| compound | system | method | remark | segregation energy relative to the film center (negative if favorable) [eV per La] |
|---|---|---|---|---|
| freestanding (111)-oriented monoclinic HfO2 (P21/c) thin film with a thickness of 6 cation layers | bare, doped with 1 La for Hf and 1 interstitial H per 49 Å² cell, dopants in the outermost cation layer | PBEsol on r2SCAN+rVV10 geometries | the same calculation in r2SCAN+rVV10 missed its lab check | -2.622 |
| a free-standing (001) film of 6 cation layers cut from monoclinic (P21/c) Hf0.5Zr0.5O2 | Hf and Zr in alternate planes, 2×1 cell, bare, doped with 1 La for Hf and 1 F for O per 53 Å² cell, dopants in the outermost cation layer at the face with the lower vacuum level before doping | r2SCAN+rVV10 | this method missed its lab check | -2.260 |
| slab model of the orthorhombic Pca21 ZrO2 (001) surface (free-standing, 6 cation layers) | polar axis c, 1×2 cell, with 2 × (OH⁻ added on the positive face and H⁺ added on the negative face), doped with 2 La for Zr and 1 O vacancy per 53 Å² cell, dopants in the outermost cation layer at the polarization's negative face | PBEsol on r2SCAN+rVV10 geometries | the same calculation in r2SCAN+rVV10 missed its lab check; the doped film is only metastable with the dopants in the middle; includes a rearrangement of a face with the dopants in the middle | -0.682 |
| a free-standing (01-12) film of 8 cation layers cut from α (corundum, R-3c) Al2O3 | indexed on a 4.8 × 4.8 × 13.0 Å cell, 2×2 cell, bare, doped with 1 La for Al per 97 Å² cell, dopants in the outermost cation layer | r2SCAN on r2SCAN+rVV10 geometries | the same calculation in r2SCAN+rVV10 missed its lab check | -4.947 |